## clean RuAl(110) slab, surface Ru atom (bonded to 6 Al and 4 Ru, and to O of the adsorbate; level with the adsorbate-free surface's top heavy atom) beside intact adsorbed CF3COOH, coverage 1.00 per nm²
r²SCAN ΔSCF on r²SCAN+rVV10 geometries results
remark: its lab check passed, but had no case like this
Ru 3d5/2 relative binding energy (substrate line set to zero): -0.02 eV
Ru 3d5/2 core-level shift excluding final-state screening, relative to the same line of the substrate: 0.11 eV
final-state term of ΔEB(Ru 3d5/2) relative to the substrate peak: -0.13 eV